Computed values

Compound & Space group & Theory & Remark & Result \\
\hline
HfSi & Fm-3m & DFT-PBEsol & without LO-TO splitting & highest optical phonon frequency at Γ 351 1/cm \\
Ti₂SiGe & No. 47 & DFT-PBE & - & average DOS within approximately ±0.2 eV of the Fermi level 0.611 states/eV per atom \\